Simulation summary

Crystal	Symmetry	Method	Calculated Eg^dir [eV]
RhAs₂O₆	C2/m, #12	r²SCAN	1.13